Simulation summary

## zinc-blende CdTe in F-43m, In on Cd's site next to a vacancy of Te, charge -1, atom: Cd with 1 Cd at 2.78 Å and 3 Te at 2.95 to 3.24 Å, 2.1 Å from the defect
PBEsol ΔSCF on r2SCAN geometries results
remark: such values missed their lab check, which had only other elements
Cd 3d core-level binding energy shift from the defect-free crystal: -0.58 eV